amorphous oxide with a metal composition of In:Ga:Zn = 3:2:1, Ga atom (neighbours O at 1.83, 1.83, 1.86 and 1.93 Å; nearest metal In at 2.95 Å; 4.88 Å from the defect) at an O vacancy (charge +1; the missing O was bonded to 1 In, 1 Ga and 1 Zn; nearest metals In at 2.2 Å, Ga at 2.5 Å, Zn at 2.6 Å, Zn at 2.7 Å and In at 3.4 Å) by HSE06 on r2SCAN geometries (remark: a learned potential made the glass; it may ionize in a larger cell; this form is never the stable one in HSE06) → spin-up minus spin-down s-electron count in the atomic PAW sphere 0.008 electrons, p spin population ρ<sub>p</sub> inside the atom's PAW sphere 0.003 electrons, spin-up minus spin-down d occupation in the atom's PAW sphere 0.001 electrons
amorphous In-Zn oxide (In:Zn = 1:3), H atom (neighbours Zn at 1.68 Å (which has 4 O), Zn at 2.00 Å (5 O), Zn at 2.24 Å (4 O); nearest O at 2.14 and 2.21 Å) with the most spin in its sphere at interstitial H (charge 0; as H on metal; nearest metals Zn at 1.7 Å, Zn at 2.0 Å, Zn at 2.2 Å, Zn at 2.7 Å and Zn at 2.8 Å) by LAK on r2SCAN geometries (remark: a learned potential made the glass; the structure isn't a minimum in HSE06; this form is never the stable one in HSE06) → spin-up minus spin-down s-electron count in the atomic PAW sphere 0.208 electrons
underdense amorphous InGaZnO<sub>4</sub> of density 5.53 g/cm³, In atom (neighbours O at 2.05, 2.11, 2.16, 2.18, 2.24 and 2.36 Å; nearest metal Zn at 2.98 Å; 4.3 Å from the defect) at interstitial H (charge 0; as H on metal; nearest metals Zn at 1.8 Å, Zn at 1.8 Å, Zn at 3.4 Å, Zn at 3.4 Å and Ga at 3.5 Å) by HSE06 on r2SCAN geometries (remark: a learned potential made the glass; this form is never the stable one in HSE06) → spin-up minus spin-down s-electron count in the atomic PAW sphere -0.001 electrons, p spin population ρ<sub>p</sub> inside the atom's PAW sphere 0.000 electrons, spin-up minus spin-down d occupation in the atom's PAW sphere 0.001 electrons
amorphous oxide with a metal composition of In:Ga:Zn = 10:1:1, In atom (neighbours O at 2.15, 2.16, 2.17 and 2.17 Å; nearest metal In at 3.24 Å; 1.95 Å from the defect) with the most spin in its sphere at an O vacancy (charge +1; the missing O was bonded to 3 In; nearest metals In at 2.0 Å, In at 2.2 Å, In at 2.3 Å, In at 3.1 Å and In at 3.6 Å) by r2SCAN meta-GGA (remark: a learned potential made the glass; it may ionize in a larger cell; this form is never the stable one in HSE06) → spin-up minus spin-down s-electron count in the atomic PAW sphere 0.078 electrons, p spin population ρ<sub>p</sub> inside the atom's PAW sphere 0.062 electrons, spin-up minus spin-down d occupation in the atom's PAW sphere 0.008 electrons
amorphous oxide with a metal composition of In:Ga:Zn = 1:3:6, Ga atom (neighbours O at 1.83, 1.83 and 1.85 Å; H at 1.69 Å; nearest metal Zn at 3.02 Å; 1.69 Å from the defect) at an O vacancy holding one H (charge 0; as H on metal; the missing O was bonded to 1 Ga and 3 Zn; nearest metals Zn at 1.8 Å, Ga at 1.9 Å, Zn at 2.2 Å, Zn at 2.7 Å and Zn at 3.5 Å) by LAK on r2SCAN geometries (remark: a learned potential made the glass; it may ionize in a larger cell; this form is never the stable one in HSE06) → spin-up minus spin-down s-electron count in the atomic PAW sphere 0.015 electrons, p spin population ρ<sub>p</sub> inside the atom's PAW sphere 0.025 electrons, spin-up minus spin-down d occupation in the atom's PAW sphere 0.004 electrons
amorphous oxide with a metal composition of In:Ga:Zn = 2:1:3, Ga atom (neighbours O at 1.84, 1.86 and 1.86 Å; nearest metal Zn at 3.02 Å; 1.82 Å from the defect) with the most spin in its sphere at an O vacancy (charge +1; the missing O was bonded to 1 In, 1 Ga and 2 Zn; nearest metals Ga at 1.8 Å, Zn at 2.2 Å, Zn at 2.3 Å, In at 2.5 Å and Zn at 3.5 Å) by r2SCAN meta-GGA (remark: a learned potential made the glass; this form is never the stable one in HSE06) → spin-up minus spin-down s-electron count in the atomic PAW sphere 0.074 electrons, p spin population ρ<sub>p</sub> inside the atom's PAW sphere 0.095 electrons, spin-up minus spin-down d occupation in the atom's PAW sphere 0.006 electrons
amorphous In-Zn oxide (In:Zn = 2:1), Zn atom (neighbours O at 1.94, 2.01, 2.02 and 2.07 Å; H at 1.72 Å; nearest metal Zn at 2.99 Å; 1.72 Å from the defect) at interstitial H (charge 0; as H on metal; nearest metals Zn at 1.7 Å, Zn at 2.4 Å, In at 2.8 Å, In at 3.1 Å and Zn at 3.2 Å) by r2SCAN meta-GGA (remark: a learned potential made the glass; the structure isn't a minimum in HSE06; this form is never the stable one in HSE06) → spin-up minus spin-down s-electron count in the atomic PAW sphere -0.006 electrons, p spin population ρ<sub>p</sub> inside the atom's PAW sphere 0.003 electrons, spin-up minus spin-down d occupation in the atom's PAW sphere 0.074 electrons
amorphous Ga<sub>2</sub>O<sub>3</sub>, O atom (neighbours Ga at 1.83 Å (which has 4 O), Ga at 1.84 Å (4 O), Ga at 1.89 Å (3 O); 2.89 Å from the defect) at an O vacancy (charge +1; the missing O was bonded to 3 Ga; nearest metals Ga at 1.8 Å, Ga at 1.8 Å, Ga at 2.8 Å, Ga at 3.1 Å and Ga at 3.6 Å) by HSE06 on r2SCAN geometries (remark: a learned potential made the glass; this form is never the stable one in HSE06) → spin-up minus spin-down s-electron count in the atomic PAW sphere 0.009 electrons, p spin population ρ<sub>p</sub> inside the atom's PAW sphere 0.042 electrons
amorphous In-Ga-Zn oxide (In:Ga:Zn = 3:1:2), O atom (neighbours Zn at 1.95 Å (which has 4 O), Zn at 2.00 Å (4 O), In at 2.14 Å (3 O), In at 2.25 Å (6 O); 3.32 Å from the defect) at an O vacancy (charge +1; the missing O was bonded to 1 In, 1 Ga and 2 Zn; nearest metals In at 1.8 Å, Zn at 2.2 Å, Zn at 2.6 Å, Ga at 3.0 Å and Ga at 3.6 Å) by LAK on r2SCAN geometries (remark: a learned potential made the glass; this form is never the stable one in HSE06) → spin-up minus spin-down s-electron count in the atomic PAW sphere 0.005 electrons, p spin population ρ<sub>p</sub> inside the atom's PAW sphere 0.053 electrons
amorphous Ga-Zn-O with Ga:Zn = 1:5, Zn atom (neighbours O at 1.94, 1.96 and 1.98 Å; nearest metal Ga at 2.80 Å; 1.84 Å from the defect) at an O vacancy (charge +1; the missing O was bonded to 1 Ga and 3 Zn; nearest metals Ga at 1.7 Å, Zn at 1.8 Å, Zn at 2.8 Å, Zn at 2.8 Å and Zn at 3.1 Å) by LAK on r2SCAN geometries (remark: a learned potential made the glass; this form is never the stable one in HSE06) → spin-up minus spin-down s-electron count in the atomic PAW sphere 0.022 electrons, p spin population ρ<sub>p</sub> inside the atom's PAW sphere 0.043 electrons, spin-up minus spin-down d occupation in the atom's PAW sphere 0.021 electrons
amorphous In-Zn oxide (In:Zn = 1:2), Zn atom (neighbours O at 1.93, 1.99 and 2.02 Å; nearest metal In at 2.80 Å; 1.91 Å from the defect) at an O vacancy (charge +1; the missing O was bonded to 4 Zn; nearest metals Zn at 1.9 Å, Zn at 1.9 Å, Zn at 2.0 Å, Zn at 2.4 Å and Zn at 3.4 Å) by r2SCAN meta-GGA (remark: a learned potential made the glass; it may ionize in a larger cell; this form is never the stable one in HSE06) → spin-up minus spin-down s-electron count in the atomic PAW sphere 0.024 electrons, p spin population ρ<sub>p</sub> inside the atom's PAW sphere 0.022 electrons, spin-up minus spin-down d occupation in the atom's PAW sphere 0.005 electrons
amorphous In-Ga-O with In:Ga = 1:1, In atom (neighbours O at 2.04, 2.12, 2.16, 2.21 and 2.23 Å; nearest metal Ga at 2.97 Å; 4.86 Å from the defect) at an O vacancy (charge +1; the missing O was bonded to 2 In and 1 Ga; nearest metals Ga at 1.7 Å, In at 1.9 Å, In at 2.7 Å, Ga at 3.1 Å and Ga at 3.2 Å) by r2SCAN meta-GGA (remark: a learned potential made the glass; this form is never the stable one in HSE06) → spin-up minus spin-down s-electron count in the atomic PAW sphere 0.002 electrons, p spin population ρ<sub>p</sub> inside the atom's PAW sphere 0.002 electrons, spin-up minus spin-down d occupation in the atom's PAW sphere 0.001 electrons
amorphous oxide with a metal composition of In:Ga:Zn = 1:1:2, In atom (neighbours O at 2.12, 2.16, 2.17, 2.21, 2.24 and 2.26 Å; nearest metal Zn at 2.94 Å; 4.4 Å from the defect) at an O vacancy (charge +1; the missing O was bonded to 2 In, 1 Ga and 1 Zn; nearest metals Ga at 1.9 Å, In at 2.1 Å, Zn at 2.5 Å, In at 2.7 Å and Ga at 3.0 Å) by HSE06 on r2SCAN geometries (remark: a learned potential made the glass; this form is never the stable one in HSE06) → spin-up minus spin-down s-electron count in the atomic PAW sphere 0.002 electrons, p spin population ρ<sub>p</sub> inside the atom's PAW sphere 0.000 electrons, spin-up minus spin-down d occupation in the atom's PAW sphere 0.000 electrons
amorphous oxide with a metal composition of In:Ga:Zn = 2:1:1, In atom (neighbours O at 2.10, 2.18, 2.18, 2.20, 2.29 and 2.39 Å; nearest metal In at 3.20 Å; 5.14 Å from the defect) at an O vacancy (charge +1; the missing O was bonded to 3 In and 1 Zn; nearest metals In at 1.9 Å, Zn at 2.2 Å, In at 2.3 Å, In at 2.4 Å and Ga at 3.3 Å) by HSE06 on r2SCAN geometries (remark: a learned potential made the glass; this form is never the stable one in HSE06) → spin-up minus spin-down s-electron count in the atomic PAW sphere 0.002 electrons, p spin population ρ<sub>p</sub> inside the atom's PAW sphere 0.000 electrons, spin-up minus spin-down d occupation in the atom's PAW sphere 0.000 electrons
amorphous oxide with a metal composition of In:Ga:Zn = 2:3:1, Ga atom (neighbours O at 1.81, 1.81, 1.86 and 1.88 Å; nearest metal Zn at 3.15 Å; 4.67 Å from the defect) at an O vacancy (charge +1; the missing O was bonded to 2 Ga and 1 Zn; nearest metals Ga at 1.8 Å, Ga at 1.8 Å, Zn at 2.7 Å, Ga at 3.5 Å and Zn at 3.5 Å) by LAK on r2SCAN geometries (remark: a learned potential made the glass; this form is never the stable one in HSE06) → spin-up minus spin-down s-electron count in the atomic PAW sphere 0.002 electrons, p spin population ρ<sub>p</sub> inside the atom's PAW sphere 0.003 electrons, spin-up minus spin-down d occupation in the atom's PAW sphere 0.001 electrons
amorphous oxide with a metal composition of In:Ga:Zn = 1:4:1, O atom (neighbours Ga at 1.83 Å (which has 4 O), Zn at 1.97 Å (6 O), In at 2.08 Å (4 O); 3.33 Å from the defect) at an O vacancy (charge +1; the missing O was bonded to 1 In, 1 Ga and 1 Zn; nearest metals In at 2.0 Å, Ga at 2.1 Å, Zn at 2.2 Å, Ga at 3.3 Å and Ga at 3.7 Å) by HSE06 on r2SCAN geometries (remark: a learned potential made the glass; this form is never the stable one in HSE06) → spin-up minus spin-down s-electron count in the atomic PAW sphere 0.005 electrons, p spin population ρ<sub>p</sub> inside the atom's PAW sphere 0.045 electrons